Computed values

crystal & symmetry & system & functional & result & experiment \\
\hline
Ca12Al8Sb15As & Pm & - & r2SCAN & density 4.12 g/cm³; energy above competing phases 21 meV/atom; cohesive energy 3.49 eV/atom & - \\
Hg & Im-3m & - & r2SCAN & bulk modulus 19 GPa & Hg (solid, R-3m): bulk modulus 38.2 GPa (solid, below room temperature) \\
La9Ce3N13 & R3 & - & HSE06 & computed band gap 1.87 eV & - \\
YbHg$_{2}$ & No. 191 & - & PBEsol & magnetic moment 0.00 μB/atom & - \\
WSi2 & F222 & no spin & r2SCAN & formation energy -0.28 eV/atom & WSi2 (I4/mmm): formation enthalpy -93.5 kJ/mol (298 K) \\
Cs$_{2}$Cd$_{5}$SnSe$_{8}$ & No. 15 & temperature: 300 & r²SCAN+rVV10 & lattice thermal conductivity along c at 300 K by the Boltzmann equation in r2SCAN 0.26 W/(m K) & - \\
Be$_{2}$Mn$_{2}$Al$_{3}$Rh$_{5}$Se$_{16}$(0 1 1) surface & No. 10 & - & r2SCAN & surface energy 0.83 J/m2 & - \\
ordered CdSb$_{0.5}$As$_{0.5}$(1 0 0) surface & No. 29 & - & r²SCAN+rVV10 & ionization potential 4.66 eV & - \\
Bi$_{2}$SnSe$_{4}$ & No. 166 & start: HSE06 & G0W0 from HSE06 with spin-orbit coupling & margin of the class by G0W0 0.06 eV; inversion energy by G0W0 (negative if inverted) 0.06 eV & - \\
KBe$_{4}$AlAsP$_{3}$ & No. 44 & - & r²SCAN+rVV10 & magnetic moment 0.00 μB/atom & - \\
LaNi$_{2}$Si$_{2}$ & No. 139 & - & r2SCAN & bulk modulus 124 GPa & - \\
RhSiTe & No. 14 & - & HSEsol & static dielectric constant 23.9 & - \\